Simulation summary

In₅Al₃N₈ [C2/m, monoclinic], +0.5% (010) biaxial strain by r²SCAN => mean electron mass 0.17 m_e
NbNiSi4 [F222], at 8 GPa by GGA-PBE => lattice constant a 4.545 Å, lattice constant b 7.914 Å, lattice constant c 8.829 Å, density 5.521 g/cm³, mean distance to the nearest neighbour 2.563 Å, shortest distance from Si to its first shell of neighbours 2.556 Å
HfTaMoC₃ [C2/c, monoclinic], -2% strain applied along the [010] axis by PET-MAD-S 1.6 (machine-learned potential) => volume 11.1 Å³/atom
Hf4ZrSe10 [P-3m1] by MACE-MPA-0+D3(BJ) (machine-learned potential) => elastic constant C44 12.64 GPa
AlB₃N₄ [Imm2, orthorhombic] by rVV10 => mean electron mass 0.92 m_e
Ru2NiSi6 [Immm] by r²SCAN => density of states within about 0.2 eV of the Fermi level 0.332 states/eV per atom
AuBiSe₂ [P3m1, trigonal], pressure: 2 GPa by GGA-PBEsol => volume 26.9 Å³/atom
Pb3Zr2O7 [I4/mmm], at 12 GPa by r²SCAN => mean electron mass 0.42 m_e
eta2-AlCu, +1.6% strain applied along the [100] axis by GGA-PBEsol => longest distance from Cu to its first shell of neighbours 2.743 Å, mean transverse strain -0.376 %
MgCdGe2P4 [I-4] by GGA-PBEsol => volume 22.0 Å³/atom
CdGeBr6, sheet by HSE => ionization energy 7.78 eV
MgNiO₂ [C2/m, monoclinic], +1.5% (001) biaxial strain by GGA-PBE (remark: doubtful) => net moment 0.17 μB/atom
rhombohedral lanthanum chromite, +0.75% strain applied along the [0001] axis by GGA-PBEsol => calculated smallest direct gap 1.343 eV; vs experimental value: unstrained LaCrO3 (orthorhombic, Pnma): optical gap = 3.4 eV (optical measurement)
Mg₃FeCoO₆ [R-3c, rhombohedral] by PBE+U => volume 10.1 Å³/atom
NaCrO₂ (sodium chromite) [C2/m, monoclinic] by GGA-PBE => volume 10.4 Å³/atom
FeGe2 [Fmmm], at 10 GPa by GGA-PBEsol => longest distance from Fe to its first shell of neighbours 2.469 Å, change in volume -5.580 %